Simulation summary

BEEF-vdW run on Ni2AuAgSn4 (C2/m), (010) surface, film thickness 4.1 Å finished: workfunction = 4.55 eV
HSE06 run on Ag2CuSbTe4 (I-42m), (100) surface, film thickness 6.2 Å finished: workfunction = 5.24 eV
HSE06 run on Nb4V2C3, (10-10) film, ~9 Å thick ({11-20} of the parent hexagonal lattice), outermost Nb replaced by Hf finished: workfunction = 3.06 eV
r2SCAN+SOC run on Ti6MoCu (I4/mmm), (100) surface, film thickness 10.7 Å finished: workfunction = 4.11 eV
r2SCAN run on Hf5NbRu4 (P4/mmm), (101) surface, film thickness 12.6 Å finished: workfunction = 3.78 eV
HSE06 run on Ba5AuAg4 (P4/mmm), (110) surface, 5.6 Å film finished: workfunction = 2.14 eV
PBEsol run on SrMg2Ag2Sn2 (R-3m), (10-10) surface, film thickness 6.8 Å finished: workfunction = 3.90 eV
PBEsol run on Ba3IrO6, (010) film, ~12 Å thick, indexed on the ordered crystal's axes, outermost O replaced by S finished: workfunction = 3.93 eV
HSE06 run on Co5Ni2, (001) film, about 11 Å thick ({210} on the underlying cubic axes), with Cu for the outermost Co (remark: doubtful: the run may have ended in a false, metastable or unconverged electronic or spin state) finished: workfunction = 4.49 eV
HSE06 run on Zr3RuFe2 (P4/mmm), (101) surface, film thickness 6.0 Å (remark: doubtful) finished: workfunction = 3.66 eV
HSE06 run on TiVN (P3m1), (11-20) surface, film thickness 4.3 Å finished: workfunction = 3.29 eV
r2SCAN run on MgPd6Ga8, (10-11) film, roughly 12 angstroms thick, using the ordered phase's crystallographic axes finished: workfunction = 4.52 eV
rVV10 run on UAu2 (P6/mmm), (10-10) surface, film thickness 8.3 Å (remark: not the ground state) finished: workfunction = 4.98 eV
HSE06 run on TaNbCo (Fmmm), (110) surface, film thickness 4.3 Å finished: workfunction = 4.06 eV
HSE06 run on YAuSi (P-62m), (10-10) surface, film thickness 18.0 Å finished: workfunction = 2.88 eV
r2SCAN run on Sc4WRu5 (P4/mmm), (101) surface, film thickness 12.3 Å finished: workfunction = 3.44 eV
vdW-DF run on LaAuSTe (R-3m), sheet, 2 layers finished: workfunction = 4.99 eV
HSE06 run on Ag6Al (R-3), (11-20) surface, film thickness 7.6 Å (remark: doubtful) finished: workfunction = 3.99 eV
TASK run on Zr2Ta3Ir (P63/mmc), (10-10) surface, film thickness 14.3 Å finished: workfunction = 3.36 eV
r2SCAN run on Ag6Cu (R-3), (11-20) surface, film thickness 7.5 Å finished: workfunction = 4.00 eV
HSE06 run on Sr4Ag (I4/m), (001) surface, film thickness 8.1 Å finished: workfunction = 2.64 eV
HSE06 run on SrMg4Ag2 (P42/mnm), (001) surface, 4.6 Å film (remark: doubtful) finished: workfunction = 3.41 eV
rev-vdW-DF2 run on Ti2VGe2 (P4/mbm), (101) surface, film thickness 7.7 Å finished: workfunction = 3.97 eV
vdW-DF3-opt2 run on CaZn2Si2 (I4/mmm), (100) surface, film thickness 6.3 Å finished: workfunction = 4.27 eV
r2SCAN run on TiNi4P2 (P42/mnm), (001) surface, film thickness 5.3 Å finished: workfunction = 4.63 eV
HSE06 run on MgLa2Pt2Al3 (Cm), (010) surface, 6.5 Å film finished: workfunction = 3.37 eV
HSE12s run on ZrNb4Mn5 (P4/mmm), (101) surface, film thickness 9.0 Å (remark: doubtful: the cells may be in different spin or electronic states, so their differences needn't come from the stated change) finished: workfunction = 3.63 eV
PBEsol run on LaFe2Si (R-3m), (11-20) surface, film thickness 6.1 Å finished: workfunction = 3.54 eV
HSE06 run on Mg3Gd (Fm-3m), (110) surface, film thickness 7.7 Å (remark: not the ground state) finished: workfunction = 3.64 eV
r2SCAN run on Ca8PtIn2 (C2/m), (001) surface, film thickness 6.7 Å finished: workfunction = 3.05 eV
PBEsol run on trisodium bismuthide (Na3Bi) (P-3c1), (10-10) surface, film thickness 13.5 Å finished: workfunction = 3.48 eV
r2SCAN run on TaTcIrAl (F-43m), (110) surface, film thickness 13.1 Å finished: workfunction = 4.68 eV